| crystal | case | theory | remark | N_contacts/A for Hf(film)–Ru(electrode) [per nm²] | closest Hf(film)···Ru(electrode) contact [Å] | average Hf–Ru contact length (Hf in the film, Ru in the electrode) [Å] |
|---|---|---|---|---|---|---|
| shorted FeCAP made of (001)-oriented Pca21 Hf₀.₅Zr₀.₅O₂ and Mo(110) electrodes | 8 cation planes thick, ordered alloy, bcc Mo strained to fit the film, abrupt single-domain model, polarization counted from cubic fluorite, with Ru in place of the metal of the electrode's first plane at its top interface, polarized away from the top interface, at the interface that the polarization points away from | r²SCAN+rVV10 | not checked against measurements | 10.1 | 2.89 | 3.32 |